Within CCSD(T) with measured sublimation enthalpies and rev-vdW-DF2's formation energy of the solid, the reaction 10 Al(CH3)2Cl(g) + TiF4(g) + 7/2 H2(g) → TiAl(s) + 4 Al(CH3)2F(g) + 5 Al(CH3)Cl2(g) + 7 CH4(g) is found to have a reaction enthalpy at 298 K of -4.88 eV. Within DFT-HSE06, Ir substituting for Mo in free-standing monolayer 2H-MoTe$_{2}$ (remark: may be a broken-symmetry spin state; such sites, shapes and spins missed their lab check) is found to have a net spin moment (charge 0) of 1 μB and a net spin moment (charge -1) of 2 μB. F at the coincidence-site interface formed by Rh(111) and wurtzite-type AlN(000$\bar{1}$) with N termination (interfacial solute density of one atom per 0.75 nm², 4:3 surface cells in coincidence at 30°, AlN side strained by -0.1% and -0.1%) was studied in DFT-r2SCAN (remark: not checked against measurements; an idealized interface, with no sites tried inside the AlN), where its segregation energy from a substitutional site in bulk Rh (negative if bound) (most stable site) equals -1.73 eV. Within RPBE//rev-vdW-DF2, the reaction ScCp2Cl(g) + 2 [AlI3]2(g) + 7 H2(g) → Al3Sc(s) + AlCl(g) + 2 CpH(g) + 12 HI(g) (remark: this method missed its lab check, putting depositions too far uphill) is found to have an electronic reaction energy of 14.41 eV, a reaction free energy with each gas at 1 bar (200 °C) of 10.30 eV, a reaction free energy with each gas at 1 bar (300 °C) of 9.52 eV and a reaction free energy with each gas at 1 bar (400 °C) of 8.76 eV. Within rev-vdW-DF2, O absorbed interstitially just under the (111) surface of Al (O: 2.0 at./nm², strongest-binding site ≤ 2.15 Å deep) is found to have a largest displacement of a host atom of 0.29 Å and a strain energy of the host lattice of 0.21 eV. An O atom (bonded to 1 In and 2 Ga at 1.84 to 2.39 Å) in indium gallium oxide (amorphous, 1 In per 5 Ga) (quenched structure 2, no defects) was studied in DFT-r2SCAN (remark: such values missed their lab check; a learned potential made the glass), where its quadrupole coupling C_Q of ¹⁷O equals 5.71 MHz and its field-gradient asymmetry η equals 0.48. Within HSE06+rVV10 on r2SCAN+rVV10 geometries, K adatom on a free-standing InSe monolayer containing a single top-layer Se vacancy (adsorbed from above, 63-atom sheet supercell) is found to have a highest filled level relative to the vacuum (on the atom's side) of -4.18 eV and a lowest empty level relative to the vacuum (on the atom's side) of -3.50 eV. Within HSE06-D3(BJ)//r2SCAN+rVV10, the reaction Ru(tmm)(CO)3 → Ru(tmm)(CO)2* + CO (Ru(tmm)(CO)3 = tricarbonyl(trimethylenemethane)ruthenium) at a full inhibitor layer of butanoic acid (bound by nPrCOOH + OH* → C4H7O2* + H2O; 3.4 per nm²) on amorphous SiO$_{2}$ surface bearing 4.1 OH groups per nm² (cell footprint 1.45 nm²) (remark: not checked against measurements; an unconfirmed saddle; one patch of a glass that a learned potential made; the slab has a lower form) is found to have a transition-state energy (relative to the separated reactants) of 1.42 eV, an activation barrier (from the adsorbed state) of 2.10 eV and a shift of the transition-state energy by the inhibitor (inhibited less uninhibited surface, each at its best site) of 0.47 eV. Within r2SCAN+rVV10//rev-vdW-DF2, the dissociation of adsorbed I2 to 2 adsorbed I atoms on the Si termination of tetragonal MoSi$_{2}$(112) (remark: the same calculation in rev-vdW-DF2 missed its lab check; the saddle is mainly another motion than the bond's breaking) is found to have an activation barrier from the adsorbed reactant of 0.07 eV and an energy of the transition state relative to the gas-phase reactant of -1.31 eV. Within optB88-vdW//rev-vdW-DF2, the reaction Rh(C2H4)2Cp(g) + 5/4 (CH3)3CNH2(g) → Rh(s) + 51/8 C2H4(g) + 5/4 HCN(g) (remark: this method missed its lab check, putting depositions too far uphill) is found to have an electronic reaction energy of 5.02 eV, a reaction free energy with each gas at 1 bar (200 °C) of 0.34 eV, a reaction free energy with each gas at 1 bar (300 °C) of -0.53 eV and a reaction free energy with each gas at 1 bar (400 °C) of -1.39 eV. HCl adsorbed on a free monolayer of h-BN (coverage 0.74 per nm², intact) was studied in r2SCAN+rVV10, where its net Bader charge on the adsorbate equals -0.04 e and its vacuum level shift on adsorption equals 0.41 eV. SiHCl3 adsorbed on amorphous Al$_{2}$O$_{3}$ surface bearing 7.2 OH groups per nm² (cell footprint 1.11 nm²) was studied in transition-state theory on ωB97M-V//r2SCAN+rVV10 (remark: not checked against measurements; includes a surface proton's move; one patch of a glass that a learned potential made; the slab has a lower form), where its Arrhenius activation energy of molecular desorption (250 °C) equals 0.94 eV, its log10 of the rate constant of molecular desorption in s⁻¹ (150 °C) equals 6.4, its log10 of the rate constant of molecular desorption in s⁻¹ (250 °C) equals 8.6, its log10 of the rate constant of molecular desorption in s⁻¹ (350 °C) equals 10.0 and its log10 of the rate constant of molecular desorption in s⁻¹ (450 °C) equals 11.0. a 4-atom Co cluster on Co(0001) (lowest heaped or upright form) was studied in RPBE, where its shortest Co-Co distance within the cluster equals 2.31 Å, its shortest distance to a surface Co atom equals 2.36 Å, its net Bader charge on the cluster equals 0.20 e, its net Hirshfeld spin moment on the cluster equals 8.1 μB and its adhesion energy against the free cluster frozen in this shape (positive if bound) equals 7.07 eV. Within transition-state theory on r2SCAN+rVV10, the reaction Ti-O + H2O → Ti-OH + H-O of one molecule with one Ti-O bond in amorphous SrTiO3 (at one 1.76 Å bond picked for a low transition state, with the attacked Ti bonded to 5 O, and the leaving O to 1 Ti and 2 Sr at angles of 96° and 141° to the bond) (remark: not checked against measurements; a learned potential made the glass; other bonds change too; includes the molecule's move from another atom, where it may react more easily; the attacked bond doesn't fully break; no tunnelling or back reaction) is found to have a log10 of the prefactor in s⁻¹ (including the zero-point term, 25 °C) of 14.4, a log10 of the prefactor in s⁻¹ (including the zero-point term, 400 °C) of 13.6 and a log10 of the prefactor in s⁻¹ (including the zero-point term, 900 °C) of 13.4. Within r2SCAN+rVV10, a Cl atom (in Cl3Ti; bonded to Ti, and to Ti of the surface) of the adsorbed product of the step O-H* + TiCl4 → O-TiCl3* + HCl on hydroxylated (001) surface of anatase TiO$_{2}$ with 4.7 terminal OH groups per nm² (surface concentration Γ = 0.78 nm⁻²) (remark: the real surface's full reconstruction is left out; the product may have lower forms) is found to have a bond length Cl-Ti of 2.34 Å, a bond length Cl-Ti (to the surface) of 2.67 Å and a height above the adsorbate-free surface's top heavy atom of 1.0 Å. A Mo atom (in ClMoO2; bonded to 2 O and Cl, and to O of the surface) of the adsorbed product of the step O-H* + MoO2Cl2 → O-MoO2Cl* + HCl on hydroxylated rutile SnO2(110), with 4.7 terminal OH and 4.7 bridging OH per nm² (surface concentration Γ = 0.78 nm⁻²) was studied in PBEsol ΔSCF on r2SCAN+rVV10 geometries (remark: its lab check passed, but had no case like this; its calibration, in a metal, may not carry over; the product may have lower forms; less sure, as electrons probably drifted into a level that the hole pulls down; functionals disagree widely; less sure for a transition metal in a compound), where its core-level Mo 3d5/2 binding energy (from the vacuum level of the adsorbate-free surface, calibrated to one measured line) equals 236.97 eV. Within LAK + Landauer transport, Al substituting for Ru at the Σ5 (310)[001] symmetric tilt grain boundary in CsCl-type RuAl (1.18 solute atoms per nm²) (remark: the same calculation in r2SCAN missed its lab check on pure metals' clean boundaries; may not be converged) is found to have a specific resistance added to the clean boundary's of -0.12 fΩ m², a specific resistance of 2.45 fΩ m², a mean electron reflection probability of 76.1 % and a Landauer conductance per area of 0.3107 ×10¹⁵ S/m². Within r2SCAN molecular dynamics, a primary knock-on oxygen atom in MgO (magnesia) (Fm$\bar{3}$m, #225) (PKA coordinated by 6 Mg, 184-atom supercell, 0 K, recoil direction [-0.38 0.53 1], 33° from the direction to a bonded neighbor, impact parameter 1.1 Å with the Mg atom 1.8 Å ahead, single trajectory, PKA energy 35.7 eV) is found to have a kinetic energy of the struck atom (at 2.71 fs) of 33.43 eV, a kinetic energy of the struck atom (at 3.8 fs) of 30.82 eV, a kinetic energy of the struck atom (at 5.49 fs) of 25.00 eV, a kinetic energy of the struck atom (at 8.62 fs) of 18.24 eV, a kinetic energy of the struck atom (at 12.32 fs) of 15.64 eV and a kinetic energy of the struck atom (at 19.3 fs) of 4.76 eV. Within r2SCAN on r2SCAN+rVV10 geometries, a free-standing wurtzite (P6_3mc) ZnO(11$\bar{2}$0) slab with 10 cation layers (each surface carrying 1 added NH$_{3}$ per 29 Å²) (remark: not checked against measurements; sensitive to the arrangement of H) is found to have a magnitude of the difference between its faces' vacuum levels of 0.00 eV. Within r2SCAN+rVV10, NH$_{2}$-for-S substitution in a suspended 2H-MoS$_{2}$ monolayer (remark: not checked against measurements) is found to have a formation energy when neutral (from N2 gas, H2 gas and α-S) of 1.27 eV. Within DFT-r2SCAN, C (carbon) (Fd$\bar{3}$m, #227) (fully relaxed (111)[11$\bar{2}$] shear deformation) (remark: this method missed its lab check) is found to have an ideal shear strength (first peak of the true stress) of 96.9 GPa and a ratio of the ideal strength to the shear modulus of 0.184. Within PBEsol ΔSCF on r2SCAN+rVV10 geometries, a C atom (in C14H17Ru; bonded to H, 2 C and Ru; one of 8 alike) of the adsorbed product of the step Ru(EtCp)2 → C14H17Ru* + H* (Ru(EtCp)2 dissociates at a C-H bond of an ethyl's CH3) on Ir(111) surface with a 1/4 ML (2×2) oxygen overlayer in fcc hollow sites (surface concentration Γ = 0.98 nm⁻²) (remark: not checked against measurements; the product may have lower forms; the hole is probably overscreened in this small cell; a charge-transfer final state, so the main line may lie higher) is found to have a core-level C 1s binding-energy shift (relative to C bonded to H, 2 C and Ru in gaseous Ru(EtCp)2, 1.43, 1.43 and 2.18 Å from its heavy neighbours, after adding the adsorbate-free surface's work function) of 0.14 eV. Within DFT (LDA), Mg-doped polar orthorhombic HfO$_{2}$ (Pca2₁) with Mg on 3.12% of cation sites and charge-compensating vacancies on 1.56% of O sites ((111) film, ε$_{xx}$ = ε$_{yy}$ = -1%, single SQS cell (Hf$_{31}$MgO$_{63}$), lowest unconstrained switching pathway found, 32 f.u. switched) (remark: not checked against measurements) is found to have a switching barrier of 36.1 meV per formula unit. The reaction P-O + HF → P-F + H-O of one molecule with one P-O bond in phosphosilicate glass with one P to eight Si (modelled as Si32P4O74) (at one 1.57 Å bond picked as typical, with the attacked P bonded to 4 O, and the leaving O to 1 P and 1 Si at an angle of 132° to the bond, before the molecule comes) was studied in r2SCAN+rVV10 (remark: the glass is a bond-switching model), where its Bader charge of the attacked P equals 3.76 e and its Bader charge of the leaving O equals -1.59 e.